Computed values

Mg2Pb2TeSSe2 in No. 2
functional: r2SCANh
remark: doubtful: it includes the strain energy of another functional's geometry
energy of mixing ΔE_mix (reference states: MgPbSSe and MgPbTeSe, both in space group C2/m): 27.09 meV atom⁻¹